First-principles data

## HfN (Fm-3m), one P atom captured by the N monovacancy, P adjacent to 6 Hf
r2SCAN+rVV10 on rescaled r2SCAN geometries results
remark: not checked against measurements; the small cell strains the interstitial, raising its energy
Eb of interstitial P to the vacancy (no ZPE, Eb > 0 for attraction): 5.93 eV
P–vacancy binding energy (relative to interstitial P, positive for attraction, with r2SCAN ZPE correction): 5.93 eV

## TiAl3 (I4/mmm), one P atom captured by the Al monovacancy, lowest-energy Al site, P coordinated by 4 Ti and 8 Al
RPBE on rescaled r2SCAN geometries results
remark: not checked against measurements
Eb of interstitial P to the vacancy (no ZPE, Eb > 0 for attraction): 4.18 eV
P–vacancy binding energy (relative to interstitial P, positive for attraction, with r2SCAN ZPE correction): 4.19 eV

## RhAl (Pm-3m), one P atom captured by the Rh monovacancy, P coordinated by 8 Al and 6 Rh
PBEsol on rescaled r2SCAN geometries results
remark: not checked against measurements; the small cell strains the interstitial, raising its energy
Eb of interstitial P to the vacancy (no ZPE, Eb > 0 for attraction): 4.07 eV
P–vacancy binding energy (relative to interstitial P, positive for attraction, with r2SCAN ZPE correction): 4.11 eV

## TiSi2 (Cmcm), one P atom captured by the Ti monovacancy, P adjacent to 8 Si
RPBE on rescaled r2SCAN geometries results
remark: not checked against measurements; the lowest interstitial has a host atom off its site, which may take a high barrier to reach; in the undisturbed crystal it would dissolve less, bind to vacancies more strongly and perhaps move faster
Eb of interstitial P to the vacancy (no ZPE, Eb > 0 for attraction): 2.77 eV
P–vacancy binding energy (relative to interstitial P, positive for attraction, with r2SCAN ZPE correction): 2.78 eV

## CoSi2 (Fm-3m), P trapped at a vacancy of Si, P next to 4 Co and 6 Si
PBEsol on rescaled r2SCAN geometries results
remark: not checked against measurements
Eb of interstitial P to the vacancy (no ZPE, Eb > 0 for attraction): 3.50 eV
P–vacancy binding energy (relative to interstitial P, positive for attraction, with r2SCAN ZPE correction): 3.50 eV